Simulation summary

r²SCAN run on trigonal strontium aluminum titanium oxide (Sr3Al2TiO9) (#164) finished: Sr 4d partial density of states at the Fermi level per eV per Sr atom = 0.036, Al 3p partial density of states at the Fermi level per eV per Al atom = 0.008, Ti 3d partial density of states at the Fermi level per eV per Ti atom = 0.026, O 2p partial density of states at the Fermi level per eV per O atom = 0.60
r²SCAN run on monoclinic thulium iron silicide (Tm3FeSi3) (#12) finished: M_tot (excl. 4f) = 0.00 μB per formula unit
r²SCAN run on tetragonal Zr-Cu-Ag compound Zr4CuAg (#123) finished: enthalpy of formation = -0.1 eV atom⁻¹
r²SCAN run on UAs2 (P4/nmm) finished: 6d orbital population per U atom (occupied states) = 2.7, 5f orbital population per U atom (occupied states) = 2.9, occupied U 5f band centre relative to EF = -0.87 eV, 4s orbital population per As atom (occupied states) = 1.5, occupied As 4s band centre relative to EF = -10.51 eV, 4p orbital population per As atom (occupied states) = 3.3